Crystal & Method & Remark & Desorption rate constant at 200 °C, log10(k/s⁻¹) & Desorption rate constant at 300 °C, log10(k/s⁻¹) & Desorption rate constant at 400 °C, log10(k/s⁻¹) \\
\hline
adsorbed SiHCl$_{3}$ on Mo(111) & detailed balance with unit sticking on rev-vdW-DF2 & this method missed its lab check on binding energies; some starts fell apart, so it may be short-lived & 8.5 & 9.7 & 10.5 \\
adsorbed CH$_{3}$C(CH$_{2}$)CH$_{3}$ on Ru(10-15) & detailed balance with unit sticking on optB88-vdW//rev-vdW-DF2 & the same calculation in rev-vdW-DF2 missed its lab check on binding energies & -1.6 & 1.6 & 3.8 \\
Al(CH$_{3}$)I$_{2}$ adsorbed on the Al-terminated θ-CuAl$_{2}$(001) surface & detailed balance with unit sticking on RPBE//rev-vdW-DF2 & the same calculation in rev-vdW-DF2 missed its lab check on binding energies & 6.3 & 8.2 & 9.5 \\
adsorbed Al(CH$_{3}$)I$_{2}$ on the Al-terminated γ-TiAl(110) surface & detailed balance with unit sticking on RPBE//rev-vdW-DF2 & the same calculation in rev-vdW-DF2 missed its lab check on binding energies; some starts fell apart, so it may be short-lived & 7.6 & 9.2 & 10.4 \\
CH$_{3}$NCCH$_{2}$ on CsCl-type RuSi(110) terminated by both Ru and Si & detailed balance with unit sticking on optB88-vdW//rev-vdW-DF2 & the same calculation in rev-vdW-DF2 missed its lab check on binding energies & 0.9 & 4.1 & 6.3 \\
SiH$_{4}$ adsorbed on the Si-terminated (10-11) surface of hexagonal MoSi$_{2}$ & detailed balance with unit sticking on rev-vdW-DF2 & this method missed its lab check on binding energies & 11.4 & 11.6 & 11.7 \\
SiH3OH adsorbed on Si-terminated tetragonal WSi2(112) & detailed balance with unit sticking on rev-vdW-DF2 & this method missed its lab check on binding energies & 10.6 & 11.6 & 12.2 \\
adsorbed Al(CH$_{3}$)$_{3}$ on Rh(211) & detailed balance with unit sticking on RPBE//rev-vdW-DF2 & the same calculation in rev-vdW-DF2 missed its lab check on binding energies; some starts fell apart, so it may be short-lived & 10.9 & 12.2 & 13.1 \\